Simulation summary

transition-state theory on optB88-vdW//r²SCAN+rVV10 gives the reaction CCTBA → Co2(CO)5(C6H10)* + CO (CCTBA = dicobalt hexacarbonyl tert-butylacetylene) at a full inhibitor layer of (dimethylamino)trimethylsilane (bound by SiMe3(NMe2) + H* → SiC3H9* + C2H7N; 2.8 per nm²) on non-crystalline SiO2 with 4.1 surface OH groups per square nanometer (surface cell area 1.45 nm², p = 10 Pa) (remark: not checked against measurements; from a constrained structure, not a true saddle; one patch of a glass that a learned potential made; the slab has a lower form; with estimated vibrations) an Arrhenius activation energy of the reaction from the adsorbed state at 250 °C of 4.06 eV, a decadic logarithm of the rate coefficient in s⁻¹ for reaction out of the adsorbed state at 250 °C of -24.5 and a decadic logarithm of the reaction probability per incident molecule at 250 °C of -35.7.
rev-vdW-DF2//r²SCAN+rVV10 predicts that H2 adsorbed on amorphous TiO2 with 4.1 OH per nm², carrying the product of O-H* + Ru(dmpd)2 → O-Ru(dmpd)* + Hdmpd (1.46 nm² cell) (remark: not checked against measurements; one patch of a glass that a learned potential made; the precursor's own reaction is doubtful) has a molecular adsorption energy (negative if bound) of -0.37 eV.
transition-state theory on HSE06-D3(BJ)//r²SCAN+rVV10 gives the reaction Hf(NMe2)4 → Hf(NMe2)3* + NMe2* (Hf(NMe2)4 = tetrakis(dimethylamido)hafnium) at a full inhibitor layer of aniline (bound by aniline + OH* → C6H6N* + H2O; 4.6 per nm²) on monoclinic HfO2(-111) hydroxylated to 2.3 OH/nm² at terminal sites and 2.3 OH/nm² at bridging sites (surface cell area 1.31 nm², p = 10 Pa) (remark: not checked against measurements; from a constrained structure, not a true saddle; the final products' energy is unknown; the inhibitors move aside, over an unknown barrier; with estimated vibrations) a log10 of the site-normalized net reaction rate in s⁻¹ at 150 °C, with competing channels neglected of -149.5, a log10 of the site-normalized net reaction rate in s⁻¹ at 250 °C, with competing channels neglected of -122.6 and a log10 of the site-normalized net reaction rate in s⁻¹ at 350 °C, with competing channels neglected of -104.3.
transition-state theory on rev-vdW-DF2//r²SCAN+rVV10 gives the reaction Ru(EtCp)2 → C14H17Ru* + H* (by C-H scission; Ru(EtCp)2 = bis(ethylcyclopentadienyl)ruthenium) at a full inhibitor layer of (dimethylamino)trimethylsilane (bound by SiMe3(NMe2) → SiC5H14N* + ½ H2; 2.0 per nm²) on bare Cu(100) (1.01 nm² cell, gas at 10 Pa) (remark: not checked against measurements; assumes that the H is carried off; crowded by its periodic images; with estimated vibrations) a log10 of the site-normalized net reaction rate in s⁻¹ at 150 °C, with competing channels neglected of -16.5, a log10 of the site-normalized net reaction rate in s⁻¹ at 250 °C, with competing channels neglected of -13.5 and a log10 of the site-normalized net reaction rate in s⁻¹ at 350 °C, with competing channels neglected of -11.4.
rev-vdW-DF2//r²SCAN+rVV10 predicts that the reaction MoCl5 → MoCl4* + Cl* at a full inhibitor layer of (3-aminopropyl)triethoxysilane (bound by APTES → SiC7H18NO2* + C2H5O*; 1.3 per nm²), less one molecule per cell, on clean (110) surface of tungsten (supercell area of 1.48 nm²) (remark: not checked against measurements; other bonds change too) has a ΔE, separated reactants → adsorbed products of -6.93 eV.
r²SCAN+rVV10 predicts that the reaction Ru(EtCp)2 → C14H17Ru* + H* (by C-H scission; Ru(EtCp)2 = bis(ethylcyclopentadienyl)ruthenium) at a full inhibitor layer of aniline (bound by aniline + OH* → C6H6N* + H2O; 2.7 per nm²) on amorphous MoO3 with 4.1 OH per nm² (a model of molybdenum's native oxide) (1.46 nm² cell) (remark: not checked against measurements; one patch of a glass that a learned potential made) has a ΔE, separated reactants → adsorbed products of -0.67 eV.
transition-state theory on HSE06-D3(BJ)//r²SCAN+rVV10 gives the reaction Ru(C5H5)* + H2 → RuH* + CpH on amorphous Al2O3 at an OH density of 7.2 nm⁻², with the O-Ru(C5H5)* product of RuCp2 + O-H* → O-Ru(C5H5)* + CpH (surface cell area 1.11 nm², p = 10 Pa) (remark: not checked against measurements; a bond of the adsorbed molecule is much longer than in the gas; a lower path may exist; its electronic state is in doubt; one patch of a glass that a learned potential made; the product can fall back, so it assumes a further step that takes 1 s; the slab has a lower form; with estimated vibrations) a log10 of the site-normalized net reaction rate in s⁻¹ at 150 °C, with competing channels neglected of -15.7, a log10 of the site-normalized net reaction rate in s⁻¹ at 250 °C, with competing channels neglected of -14.9, a log10 of the site-normalized net reaction rate in s⁻¹ at 350 °C, with competing channels neglected of -14.4 and a log10 of the site-normalized net reaction rate in s⁻¹ at 450 °C, with competing channels neglected of -14.0.
r²SCAN+rVV10 gives the reaction Mo(C6H6)2 → Mo(C6H6)* + C6H6 on Co native oxide surface model: wurtzite CoO(0001), 5.7 OH/nm², all bridging (supercell area of 1.40 nm²) (remark: this method missed its lab check on barriers; a lower path may exist) an activation energy from the adsorbed state of 0.99 eV.
rev-vdW-DF2//r²SCAN+rVV10 predicts that the reaction [C8H18O3P]H* + Ru(EtCp)2 → [C8H18O3P]Ru(EtCp)* + EtCpH (Ru(EtCp)2 = bis(ethylcyclopentadienyl)ruthenium) at a full inhibitor layer of octylphosphonic acid (bound by OctPO3H2 → PC8H18O3* + ½ H2; 5.7 per nm²), less one molecule per cell, on clean (0001) surface of ruthenium (supercell area of 1.57 nm²) (remark: not checked against measurements; a product has no bond to the surface, and might desorb; the reference layer relaxed to a lower form) has a ΔE, separated reactants → adsorbed products of 2.17 eV.
transition-state theory on r²SCAN+rVV10 gives the reaction Mo(cht)(CO)3 → C10H7MoO3* + H* (by C-H scission, on the surface's metal atoms; Mo(cht)(CO)3 = tricarbonyl(cycloheptatriene)molybdenum) at a full inhibitor layer of 3-hexyne (bound by hexyne → C6H9* + ½ H2; 2.8 per nm²), less one molecule per cell, on clean (100) surface of TiN (surface cell area 1.78 nm², p = 10 Pa) (remark: not checked against measurements; from a constrained structure, not a true saddle; other bonds change too; with estimated vibrations) a log10 of the back-reaction rate constant in s⁻¹ at 250 °C of 8.8 and a decadic logarithm of the reaction probability per incident molecule at 250 °C of -9.3.
rev-vdW-DF2//r²SCAN+rVV10 predicts that the reaction Si-H* + Mo(NtBu)2(NMe2)2 → Si-(Mo(NtBu)2(NMe2)2·H)* (Mo(NtBu)2(NMe2)2 = bis(tert-butylimido)bis(dimethylamido)molybdenum) on Si(100)-(2×1):H with one H per dimer atom (supercell area of 2.36 nm²) (remark: not checked against measurements) has a ΔE, separated reactants → adsorbed products of -0.28 eV.
r²SCAN+rVV10 predicts that the reaction [C2H3O2]* + MoO2Cl2 → Cl* + [C2H3O2]MoO2Cl* at a full inhibitor layer of acetic acid (bound by AcOH → C2H3O2* + ½ H2; 5.2 per nm²) on bare cubic TaN(100), distorted (1.54 nm² cell) (remark: an unconfirmed saddle; the ideal slab's distortion is peculiar to this cell) has a reacting Mo-O distance at the transition state of 2.62 angstrom, a reacting Cl-Ta distance at the transition state of 2.66 angstrom, a reacting Mo-Cl distance at the transition state of 2.36 angstrom and a reacting O-Ta distance at the transition state of 2.38 angstrom.
transition-state theory on optB88-vdW//r²SCAN+rVV10 gives the reaction Ru(tmm)(CO)3 → Ru(tmm)(CO)2* + CO* (Ru(tmm)(CO)3 = tricarbonyl(trimethylenemethane)ruthenium) at a full inhibitor layer of butanal (bound by butanal → C4H7O* + ½ H2; 6.1 per nm²), less one molecule per cell, on clean (0001) surface of cobalt (surface cell area 1.47 nm², p = 10 Pa) (remark: not checked against measurements; a spectator ligand has slipped on or left its metal; from a constrained structure, not a true saddle; the inhibitors move aside, over an unknown barrier; the product can fall back, so it assumes a further step that takes 1 s; the reference layer relaxed to a lower form; the top may be a constrained point on the way into the layer; with estimated vibrations) a log10 of the site-normalized net reaction rate in s⁻¹ at 150 °C, with competing channels neglected of -28.6, a log10 of the site-normalized net reaction rate in s⁻¹ at 250 °C, with competing channels neglected of -23.5 and a log10 of the site-normalized net reaction rate in s⁻¹ at 350 °C, with competing channels neglected of -20.0.
r²SCAN+rVV10 gives the reaction N-H* + Cu(hfac)2 → N-Cu(hfac)* + Hhfac (Cu(hfac)2 = bis(hexafluoroacetylacetonato)copper) on amorphous Si3N4 with 4.3 NH2 and 4.3 NH per nm² (2.33 nm² cell) (remark: not checked against measurements; its edge-sharing tetrahedra may be unusually reactive; one patch of a glass that a learned potential made; the slab has a lower form) a ΔE, separated reactants → adsorbed products of -0.49 eV, an overall reaction energy, separated reactants to separated products of 0.46 eV and a desorption energy E_des of the gas-phase product of 0.95 eV.
rev-vdW-DF2//r²SCAN+rVV10 gives HfCl4 adsorbed on a full inhibitor layer of butanethiol (bound by BuSH → C4H9S* + ½ H2; 5.7 per nm²), less one molecule per cell, on clean (111) surface of iridium (supercell area of 1.59 nm²) (remark: not checked against measurements) a molecular adsorption energy (negative if bound) of -0.64 eV.
transition-state theory on optB88-vdW//r²SCAN+rVV10 gives bis(acetylacetonato)dioxomolybdenum adsorbed on Cu2O(100) with 5.6 bridging OH per nm² (a model of copper's native oxide) (1.43 nm² cell) (remark: not checked against measurements; crowded by its periodic images) an activation energy for molecular desorption from the Arrhenius equation at 250 °C of 1.41 eV, a lg(k_des/s⁻¹), molecular desorption, T = 150 °C of 3.9, a lg(k_des/s⁻¹), molecular desorption, T = 250 °C of 7.1, a lg(k_des/s⁻¹), molecular desorption, T = 350 °C of 9.3 and a lg(k_des/s⁻¹), molecular desorption, T = 450 °C of 10.8.
transition-state theory on optB88-vdW//r²SCAN+rVV10 gives the reaction Mo(cht)(CO)2* + H2 → Mo(cht)(CO)2(H2) (which leaves the surface) on amorphous Ta2O5 with 4.7 OH/nm² after Mo(cht)(CO)3 → Mo(cht)(CO)2* + CO (surface cell area 1.27 nm², p = 10 Pa) (remark: not checked against measurements; one patch of a glass that a learned potential made; the slab has a lower form) a log10 of the site-normalized net reaction rate in s⁻¹ at 150 °C, with competing channels neglected of -9.8, a log10 of the site-normalized net reaction rate in s⁻¹ at 250 °C, with competing channels neglected of -6.1, a log10 of the site-normalized net reaction rate in s⁻¹ at 350 °C, with competing channels neglected of -3.6 and a log10 of the site-normalized net reaction rate in s⁻¹ at 450 °C, with competing channels neglected of -2.0.
transition-state theory on optB88-vdW//r²SCAN+rVV10 predicts that (tert-butylimido)tris(dimethylamido)tantalum adsorbed on a full inhibitor layer of butanethiol (bound by BuSH → C4H9S* + ½ H2; 5.9 per nm²) on clean (110) surface of molybdenum (supercell area of 1.54 nm²) (remark: not checked against measurements; with estimated vibrations) has a lg(k_des/s⁻¹), molecular desorption, T = 150 °C of 11.0 and a lg(k_des/s⁻¹), molecular desorption, T = 250 °C of 12.7.
ωB97M-V//r²SCAN+rVV10 gives the reaction Mo(CO)6 → MoC6O6* (in which the surface's O-H bond parts) on wurtzite ZnO(0001) surface hydroxylated with 5.6 OH/nm² at bridging sites (supercell area of 1.08 nm²) (remark: r2SCAN+rVV10 missed its lab check on barriers; the polar slab has an unscreened field) an activation energy from the adsorbed state of 0.49 eV and a ΔE_TS (vs. separated reactants) of -0.10 eV.
transition-state theory on r²SCAN+rVV10 predicts that the reaction Mo(PhEt)* + H2 → Mo(H2)* + PhEt on amorphous WO3 with 4.1 OH per nm² (a model of tungsten's native oxide), carrying the product of Mo(PhEt)2 → Mo(PhEt)* + PhEt (surface cell area 1.46 nm², p = 10 Pa) (remark: not checked against measurements; a lower path may exist; from a constrained structure, not a true saddle; one patch of a glass that a learned potential made; the precursor's own reaction is doubtful; with estimated vibrations) has a log10 of the site-normalized net reaction rate in s⁻¹ at 150 °C, with competing channels neglected of -9.8, a log10 of the site-normalized net reaction rate in s⁻¹ at 250 °C, with competing channels neglected of -7.2, a log10 of the site-normalized net reaction rate in s⁻¹ at 350 °C, with competing channels neglected of -5.4 and a log10 of the site-normalized net reaction rate in s⁻¹ at 450 °C, with competing channels neglected of -4.1.
transition-state theory on HSE06-D3(BJ)//r²SCAN+rVV10 predicts that the reaction Ge-H* + Si2H6 → Ge-SiH2(SiH3)* + H2 on Ge(100)-(2×1):H with one H per dimer atom (surface cell area 1.28 nm², p = 10 Pa) (remark: r2SCAN+rVV10 missed its lab check on sticking probabilities; other bonds change too) has an Arrhenius activation energy of the reaction from the adsorbed state at 250 °C of 1.87 eV, a decadic logarithm of the rate coefficient in s⁻¹ for reaction out of the adsorbed state at 250 °C of -4.8, a log10 of the back-reaction rate constant in s⁻¹ at 250 °C of -8.4 and a decadic logarithm of the reaction probability per incident molecule at 250 °C of -16.0.